r2SCAN predicts that ordered Hf<sub>0.5</sub>Ti<sub>0.5</sub>GeSi (F222) (-2.4% isotropic strain within the (001) plane) has a DOS near E<sub>F</sub> (about ±0.2 eV) of 0.326 states/eV per atom, an energy relative to the unstrained structure of 16.82 meV per atom and a mean in-plane stress σ<sub>∥</sub> (positive = tensile) of -7.736 GPa. PBE+D3(BJ) predicts that Zr4SSe6Te (P3m1) (-1% biaxial strain in the (0001) plane) has a cell volume per atom of 24 Å³ per atom. PBE gives titanium vanadium oxide (TiVO<sub>4</sub>) (Pmc2<sub>1</sub>) a net magnetic moment μ of 0.2 μ_B/atom. PET-OMAD-S (machine-learned potential) predicts that LuRuB (P-62m) (+1% biaxial strain in the (0001) plane) has an energy relative to the unstrained structure of 2.162 meV per atom and a mean in-plane stress σ<sub>∥</sub> (positive = tensile) of 2.580 GPa. SevenNet-0 (machine-learned potential) predicts that intermetallic Nb<sub>3</sub>MoCo<sub>8</sub> (P-4m2) (at p = 3 GPa) has a cell volume per atom of 12 Å³ per atom. rigid-ion Morse (force field) predicts that TiSi<sub>3</sub>O<sub>8</sub> (P3) has a cell volume per atom of 18 Å³ per atom. PBE gives ordered Ba<sub>0.5</sub>Ca<sub>0.5</sub>ZrO<sub>3</sub> (I-42m) an electron effective mass of 1.00 m0. LDA predicts that yttrium scandium indium nitride (YSc<sub>2</sub>In<sub>2</sub>N<sub>5</sub>) (R3m) (+2.4% isotropic strain within the (0001) plane) has a calculated bandgap energy of 0.7 eV.